Simulation summary

## ThCr2Si2-type Co2LaP2 (I4/mmm), Cl_P defect, 25% Cl doping
SCAN results
N(E) within ~0.4 eV of E_F: 0.678 states/eV per atom

## Ni3MnO4 (P2/m), Fe_Mn defect, on 1 of 4 sublattice sites
DFT-PBEsol results
N(E) within ~0.4 eV of E_F: 0.378 states/eV per atom
DOS spin polarization near E_F: 32.73 %
cell spin magnetic moment: 0.395 μB
highest spin magnetic moment among all atomic sites: 3.745 μB

## MgY2 (R32)
rev-vdW-DF2 results
N(E) within ~0.4 eV of E_F: 1.250 states/eV per atom

## PtSnSe4 (P-3m1)
rSCAN results
N(E) within ~0.4 eV of E_F: 0.162 states/eV per atom

## PtCaSi3 (I4mm), Sc_Ca defect, on 1 of 5 sublattice sites
DFT (LDA) results
N(E) within ~0.4 eV of E_F: 0.300 states/eV per atom

## Fe2Ta (Fd-3m), Fe_Ta (q = 0) defect, 24 atoms/cell
LAK results
N(E) within ~0.4 eV of E_F: 0.714 states/eV per atom
DOS spin polarization near E_F: 11.63 %
highest spin magnetic moment among all atomic sites: 3.090 μB

## A15 V3Ge, As_Ge defect, 25% As doping
DFT-PBEsol results
remark: doubtful
N(E) within ~0.4 eV of E_F: 1.021 states/eV per atom

## Hf2CSi (Pmc21)
DFT-PBE results
N(E) within ~0.4 eV of E_F: 0.261 states/eV per atom